DFT results

Ge4SeS3 in P-1, interstitial O, an ordered alloy, with the pure elements as reservoirs | r2SCAN+rVV10 with HSE06 band edges (remark: a lower state may be missing; not checked against measurements) | formation energy with the Fermi level at midgap -1.42 eV | equilibrium charge state for a mid-gap Fermi level 0.00 e
GaAl3P4 in P-43m, H on P's site, an ordered alloy, with the pure elements as reservoirs | HSE06 hybrid DFT (remark: not checked against measurements) | formation energy with the Fermi level at midgap 3.74 eV | equilibrium charge state for a mid-gap Fermi level 0.00 e | formation energy at the VBM for charge state +2 1.67 eV | formation energy at the VBM for charge state 0 3.74 eV | formation energy at the VBM for charge state -1 5.90 eV | formation energy at the VBM for charge state -2 8.10 eV